{"formula": "Ca2O7Ta2", "sg": "Fd-3m", "case": "Bi substituting for Ca, 1 in 8", "xc": "hybrid DFT (HSE06)", "theoretical largest spacing between adjacent energy levels near the Fermi level [eV]": 3.264, "theoretical occupied-unoccupied gap [eV]": 0.000}
{"formula": "AlHf8", "sg": "I4/mmm", "xc": "DFT-PBEsol", "E_f [eV/atom]": -0.08}
{"formula": "GaPd2SiSr(100) surface", "sg": "P4/nmm", "case": "6.4 Å film", "xc": "HSE03", "theoretical band-gap energy [eV]": 0.00}
{"formula": "CuPt4Sn(100) surface", "sg": "C2/m", "case": "4.4 Å film", "xc": "r2SCAN+D3(BJ)", "theoretical band-gap energy [eV]": 0.00}
{"formula": "CsCl-type InPd", "xc": "r2SCAN+rVV10", "density of electronic states g(E) within roughly 0.4 eV on either side of the Fermi level [states/eV per atom]": 0.314}
{"formula": "C3GeSn4", "sg": "P-43m", "xc": "DFT (r2SCAN)", "theoretical band-gap energy [eV]": 0.00}
{"formula": "Ag2Rb2SeTe", "sg": "P-6m2", "case": "Pt substituting for Ag (next to 3 Te), 1 in 8", "xc": "TM", "remark": "doubtful: the moment doesn't fit the electron count, so bands are partly filled on this k-mesh", "theoretical occupied-unoccupied gap [eV]": 0.000}
{"formula": "CaZrNi2Sb2", "sg": "R3m", "case": "(11-20) surface, 4.3 Å film", "xc": "DFT (LDA)", "remark": "doubtful: it includes the strain energy of another functional's geometry", "surface energy γ [J/m^2]": 1.41}
{"formula": "Al5Cu4Rh(101) surface", "sg": "P4/m", "case": "10.9 Å film", "xc": "DFT-PBEsol", "surface energy γ [J/m^2]": 1.67}
{"formula": "B4TaW2(010) surface", "sg": "Immm", "case": "8.0 Å film", "xc": "hybrid DFT (HSE06)", "remark": "doubtful: it includes the strain energy of another functional's geometry", "surface energy γ [J/m^2]": 3.63}
{"formula": "BaGa2LaPd2", "sg": "P-3m1", "case": "Co substituting for Pd, 1 in 8", "xc": "DFT (r2SCAN)", "cell parameter a [Å]": 4.440, "unit-cell edge length c [Å]": 8.671, "mean dopant–neighbour distance over the 3 closest atoms [Å]": 2.428, "atomic volume change ΔΩ/Ω_0 [%]": -1.442}
{"formula": "Hf3NiC", "sg": "Cmcm", "xc": "DFT-PBEsol", "volume [Å³ per atom]": 15.7}
{"formula": "S3Sb2", "sg": "P-1", "case": "Se substituting for S (site 1 of 6), 1 in 24", "xc": "r2SCAN+D3(BJ)", "cell parameter a [Å]": 6.207, "b-axis lattice constant [Å]": 8.869, "unit-cell edge length c [Å]": 10.76, "mean dopant–neighbour distance over the 2 closest atoms [Å]": 2.588, "atomic volume change ΔΩ/Ω_0 [%]": 0.734}
{"formula": "L12 NbRu3", "case": "Mn substituting for Nb, 1 in 8", "xc": "PET-OMat-S (machine-learned potential)", "ΔE_sub [eV]": 0.98}
{"formula": "BeCd2O3", "sg": "Cmc21", "case": "Zn substituting for Cd, 1 in 16", "xc": "hybrid DFT (HSE06)", "theoretical largest spacing between adjacent energy levels near the Fermi level [eV]": 2.267, "theoretical occupied-unoccupied gap [eV]": 2.267}
{"formula": "AgAuCuPd(110) surface", "sg": "P4mm", "case": "6.1 Å film", "xc": "DFT (LDA)", "remark": "doubtful: it includes the strain energy of another functional's geometry", "surface energy γ [J/m^2]": 1.79}
{"formula": "Ni4O5Zn", "sg": "Immm", "xc": "DFT (r2SCAN)", "remark": "not the ground state", "cell parameter a [Å]": 2.974, "b-axis lattice constant [Å]": 4.197, "unit-cell edge length c [Å]": 14.86, "density [g/cm3]": 6.806, "avg. NN distance r_NN [Å]": 2.086, "separation of the closest pair of atoms [Å]": 2.081}
{"formula": "HfS2Te2Zr", "case": "neutral missing Hf atom in a sheet, 36-atom cell, from the pure elements", "xc": "DFT-PBEsol", "ΔE_f [eV]": 5.68}
{"formula": "LuN2Y", "sg": "P-3m1", "xc": "hybrid DFT (HSE06)", "E_f [eV/atom]": -1.91}
{"formula": "AgInMg14", "sg": "P4/mmm", "case": "neutral missing Mg atom (site 3 of 5), 32-atom cell", "xc": "DFT (r2SCAN)", "average nearest-neighbor outward relaxation at the defect site [Å]": -0.034, "largest atomic shift in the host crystal [Å]": 0.137}
{"formula": "Mg2Zr4CN", "sg": "P-3m1", "case": "neutral N vacancy, 32-atom cell", "xc": "hybrid DFT (HSE06)", "density of electronic states g(E) within roughly 0.4 eV on either side of the Fermi level [states/eV per atom]": 0.464}
{"formula": "Hf6InN", "sg": "R-3", "case": "As substituting for N, 1 in 4", "xc": "r2SCAN+SOC", "ΔE_sub [eV]": 3.78}
{"formula": "P3Sc4Se", "sg": "Pm-3m", "xc": "DFT-PBEsol", "density of electronic states g(E) within roughly 0.4 eV on either side of the Fermi level [states/eV per atom]": 0.232, "isotropic shear modulus μ (Hill approximation) [GPa]": 67.98, "Young's modulus E in the Hill approximation [GPa]": 167.3, "elastic constant C11 [GPa]": 238.4, "elastic constant C12 [GPa]": 35.83, "elastic constant C44 [GPa]": 51.80}
{"formula": "AgCu2", "sg": "P-3m1", "xc": "DFT (LDA)", "volume [Å³ per atom]": 12.9}